Computed values

## interstitial hydrogen in amorphous indium gallium magnesium oxide (In:Ga:Mg = 1:1:1), averaged over O sites coordinated by 1 In, 2 Ga and 1 Mg
r2SCAN results
remark: a learned potential made the glass; not checked against measurements
energy relative to the average O site (charge +1): 0.21 eV